SevenNet-l3i5 (machine-learned potential) gives a (11-20)-oriented 2H-Si₀.₅Ge₀.₅ surface (9.9 Å thick hydrogen-passivated film) a surface energy relative to the bulk and H2 molecules of 0.263 J/m². r²SCAN gives a (110)-oriented 3C-silicon carbide surface (6.2 Å thick hydrogen-passivated film) (remark: doubtful: it includes the strain energy of another functional's geometry) a surface energy relative to the bulk and H2 molecules of -0.047 J/m². PBEsol gives a (10-10)-oriented 4H-germanium surface (3.5 Å thick hydrogen-passivated film) a surface energy relative to the bulk and H2 molecules of 0.267 J/m².